Compound & Symmetry & Theory & Shear modulus (Hill average) [GPa] & Young's modulus (Hill average) [GPa] & Poisson's ratio (Hill average) & Longitudinal speed of sound in a polycrystal [km/s] & Transverse speed of sound in a polycrystal [km/s] & Elastic Debye temperature [K] \\
\hline
Ni$_5$Co$_3$ & P2/m & EAM (force field) & 76.96 & 202.0 & 0.312 & 5.637 & 2.944 & 441.0 \\